crystal & space group & system & method & result & experiment \\
\hline
SnPtS3Se & Cm, No. 8 & neutral Sn antisite on the Pt site, 36-site supercell & r2SCAN+D3(BJ) & mean radial shift ⟨Δr⟩ of the defect's first neighbours (negative if inward) 0.171 Å; largest displacement magnitude among host-lattice atoms 0.189 Å & - \\
HfZrO4 & Pmn2_1, No. 31 & - & HSE06+BSE & reflectance (589 nm) 17.49 %; optical constant n at 589 nm 2.438 & - \\
LiRuO3 & R3c, No. 161 & - & MACE-MPA-0 (machine-learned potential) & incompressibility 144 GPa & - \\
Rh2Pd & P-3m1, No. 164 & - & r2SCAN+SOC & density of states within about 0.4 eV of the Fermi energy 1.535 states/eV per atom & - \\
Zn4AsP7 & P1, No. 1 & - & r2SCAN meta-GGA & electron effective mass m* 0.48 mₑ & - \\
ScNbSi(100) surface & P4/nmm, No. 129 & slab thickness = 3.8 Å & HSE06 hybrid DFT & density of states within about 0.2 eV of the Fermi energy 0.684 states/eV per atom & - \\
NiBiO4 & I41md & (110) surface, 9.5 Å film & HSE06 hybrid DFT & largest on-site spin moment 1.043 Bohr magnetons & - \\
Mn3Ga & Pm-3m, No. 221 & - & PBEsol+DMFT & computed band gap 0.00 eV & Mn3Ga (tetragonal DO22, I4/mmm): band gap 0 eV (a metal, no gap) \\